silicon dangling bond with two Si neighbors and one O neighbor, near the interface between Si(001) and Al$_{2}$O$_{3}$, 0.6 Å into the Si from interface 2, the lower (001) face of Si against Al2O3, total charge 0, reaction: Si• + HF → Si-F + H; RPBE (remark: one path at one site in one model; the released atom ends up bonded, not free; an end point may not be fully relaxed; not checked against measurements); energy of the final state relative to the neutral dangling bond alone and HF in the gas -0.41 eV